Calculated properties

1. diamond-cubic Ge in Fd-3m, S on Ge's site next to a vacancy of Ge, at the measured lattice, charge +1, spin 1/2, about Cs symmetry, nucleus: Ge with 3 Ge at 2.46 to 2.48 Å, with the most spin: DD-PBE0 on HSE06 geometries (remark: probably depends on the cell's size; sensitive to the k-mesh; rough, as it's sensitive to the k-mesh; the isotropic part lacks core polarization) isotropic ⁷³Ge hyperfine coupling a -141 MHz, axial ⁷³Ge hyperfine coupling b (A∥ = a + 2b) -11.3 MHz
2. rutile GeO2 in P42/mnm, Tc on Ge's site, charge -1, spin 1, about D2h symmetry, nucleus: Ge with 6 O at 1.85 to 1.93 Å, 3.42 Å from the atom with the most spin, mean of 4 alike: r²SCAN on HSE06 geometries (remark: rough, as it's sensitive to the k-mesh; the isotropic part lacks core polarization) isotropic ⁷³Ge hyperfine coupling a 5.50 MHz, axial ⁷³Ge hyperfine coupling b (A∥ = a + 2b) -0.05 MHz